Crystal, Space group, Case, Functional, Remark, Result
Fe₅Si (iron silicide), P3̄m1, -, "r2SCAN, for the best-conducting or the mean polarisation", above a zero of ε1 at 2.45 eV that is too damped to count, energy of the lowest plasmon for the best-conducting or the mean polarisation 18.38 eV
AcHg₂O (actinium mercury oxide), P4/nmm, (103) facet, DFT (r2SCAN), -, work function 3.17 eV